First-principles data

According to r2SCAN, orthorhombic Cr3Sr2O5 [Cmmm] has a net moment of 1.19 μB per atom.
According to PET-OMat-S (machine-learned potential), orthorhombic Sn4ZnCa [Immm] has a shear modulus (Hill average) of 14.25 GPa, a Young's modulus (Hill average) of 38.26 GPa, a Poisson's ratio (Hill average) of 0.342, a longitudinal speed of sound in a polycrystal of 3.148 km/s, a transverse speed of sound in a polycrystal of 1.542 km/s and an elastic Debye temperature of 172.3 K.
At the HSE06 level, CdHgZn6Te8 [Cm] (+3% uniaxial strain along [010]) shows a calculated band gap of 1.42 eV.
At the LDA level, L10 FeNi shows a net moment of 1.45 μB per atom. Experimentally, Fe0.5Ni0.5 (alloy, Fm-3m) has a saturation moment per atom of 1.56 μB (single crystal, 300 K, disordered, volume magnetization).